DFT results

LAK ΔSCF on r²SCAN geometries gives an O atom (neighbours Ga at 1.85 Å (which has 4 O), In at 2.06 Å (5 O), In at 2.26 Å (5 O); 3.21 Å from the defect) at an O vacancy (charge 0; the missing O was bonded to 3 In and 1 Zn; nearest metals Zn at 1.7 Å, In at 1.8 Å, In at 2.6 Å, In at 3.1 Å and In at 3.3 Å) in amorphous InGaZnO4 quenched at 3 K/ps (remark: not checked against measurements; a learned potential made the glass) an EB(O 1s) − ⟨EB(O 1s, defect-free film)⟩ of -0.18 eV.